DFT results

compound  space group  case  functional  remark  ¹⁷O A-tensor eigenvalue of smallest magnitude [MHz]  ¹⁷O principal hyperfine coupling constant (middle by magnitude) [MHz]  principal component of A(¹⁷O) with the largest absolute value [MHz]  core spin-polarisation contribution to A_iso(¹⁷O) [MHz]
monoclinic HfO2  P2_1/c, monoclinic  lutetium-for-hafnium substitution neighboring a lutetium-for-hafnium substitution, charge -1, spin 1/2, about C1 symmetry, nucleus: O with 2 Hf at 2.00 to 2.12 Å and 1 Lu at 2.15 Å, 2.85 Å from the atom with the most spin  HSE06  this charge is never the stable one  -1.65  -2.00  -20.6  5.12
α-Al2O3  R-3c, rhombohedral  gallium-for-aluminum substitution neighboring the aluminum vacancy, charge 0, spin 3/2, about C1 symmetry, nucleus: O with 3 Al at 1.85 to 2.06 Å and 1 Ga at 2.05 Å, 2.34 Å from the atom with the most spin  HSE06  a state with opposed spins is lower; the ground state is unsure  -2.45  -2.55  -26.7  6.63